TS for gas-phase activation of H₂O by IrCl₃ via oxidative addition to form IrH(OH)Cl₃, on the triplet surface | ωB97X-D3(BJ) | d(O–H) of the breaking bond 1.51 Å | Mayer bond order of the scissile oxygen–hydrogen bond 0.25 | d(Ir–O) of the forming bond 1.98 Å | Mayer bond order of the incipient Ir···O bond 0.80 | d(Ir–H) of the forming bond 1.59 Å | Mayer bond order of the incipient Ir···H bond 0.71